First-principles data

| Compound | Symmetry | Case | Method | Remark | Formation enthalpy [eV per atom] | measured |
|---|---|---|---|---|---|---|
| AgCuSe | P63/mmc | - | DFT (LDA) | - | 0.1 | - |
| Eu3TiPt4 | P4/mmm | - | DFT-HSE06 | - | -0.8 | - |
| In2AlSbAs2 | P-3m1 | - | DFT-r2SCAN | - | -0.1 | - |
| Pt3IrGe4 | C2/m | - | DFT-PBEsol | - | -0.4 | - |
| CuInSb | I4mm | - | RPA@r²SCAN | - | 0.1 | - |
| La2Ru3CoPb4 | P-4m2 | - | PET-OMat-S (machine-learned potential) | - | 0.1 | - |
| MgTiPd4 | Cmmm | - | DFT (LDA) | - | -0.6 | - |
| CsHgZn3As3 | Pmm2 | - | PBEsol+D3 | - | -0.2 | - |
| MnCoZn2 | I4/mmm | - | DFT-HSE06 | doubtful: it includes the strain energy of another functional's geometry | -0.1 | - |
| Hf2Mn3Fe | R-3m | - | BEEF-vdW | doubtful: it includes the strain energy of another functional's geometry | -0.3 | - |
| Mo3WTe8 | Imm2 | - | vdW-DF-cx | doubtful: it includes the strain energy of another functional's geometry | -0.2 | - |
| CaAsS3 | R-3 | - | PET-OMAD-S (machine-learned potential) | doubtful: it includes the strain energy of another functional's geometry | -0.8 | - |
| Cd3Zn5S6Te2 | P3m1 | - | DFT-PBEsol | - | -0.6 | - |
| Sr2Cu2MgO2Se2 | I4/mmm | - | DFT-r2SCAN | - | -1.9 | - |
| Na2LaYS4 | P2/m | - | DFT-HSE06 | - | -2.0 | - |
| VS | P63mc | - | RPA@PBEsol | doubtful: it includes the strain energy of another functional's geometry | -0.6 | VS (B8, P63/mmc): formation enthalpy = -188 kJ/mol (298 K) |
| PbGeAs2 | Fdd2 | - | DFT-HSE06 | doubtful: it includes the strain energy of another functional's geometry | 0.1 | - |
| Fe2Pt5Zn | I4/mmm | spins ferromagnetic | DFT-r2SCAN | - | -0.4 | - |
| CaCoNiGa2 | P42/mmc | - | DFT-r2SCAN | - | -0.3 | - |
| BaAuGe3 | I4mm | - | SOGGA11 | - | -0.6 | - |
| Zr3Au2 | I4/mmm | - | DFT (LDA) | doubtful: it includes the strain energy of another functional's geometry | -0.4 | - |
| Al6PAs5 | R3 | - | DFT-PBEsol | - | -0.5 | - |
| Ag4AlGa3Te8 | C2 | - | DFT-r2SCAN | - | -0.4 | - |
| TiSeTe | P21/m | - | HSE06+D3(BJ) | doubtful: it includes the strain energy of another functional's geometry | -1.0 | - |
| Ru2RhNi2Ga5 | R-3m | - | DFT-PBEsol | - | -0.4 | - |
| Ba4Hf3S10 | I4/mmm | - | DFT-HSE06 | doubtful: it includes the strain energy of another functional's geometry | -2.1 | - |
| Sr2Pd4ZnPb3 | P-4m2 | - | OFR2 | - | -0.5 | - |
| Ca4SnGeTe6 | C2/m | - | DFT-PBEsol | - | -1.1 | - |
| Pd2NiIn | P4/mmm | - | MACE-MPA-0 (machine-learned potential) | - | -0.3 | - |
| Y3Sc2In2N7 | I4/mmm | - | TM | doubtful: it includes the strain energy of another functional's geometry | -1.3 | - |
| Cd2Si | Fm-3m | - | DFT-r2SCAN | - | 0.2 | - |
| CsMnFeO6 | P-31m | - | DFT-r2SCAN | not the ground state | -1.3 | - |